Computed values

We ran GGA-PBEsol on InAuCu₃Sb in #160 (remark: doubtful: the cell and its end members may not have kept one structure) and found that its enthalpy of mixing ΔH_mix from the F4̄3m end members Cu₄InSb and Au₄InSb is -17.47 meV per atom.
We ran GGA-PBEsol on InAu₃CuSb in #160 (remark: doubtful: the cell and its end members may not have kept one structure) and found that its enthalpy of mixing ΔH_mix from the F4̄3m end members Cu₄InSb and Au₄InSb is -21.48 meV per atom.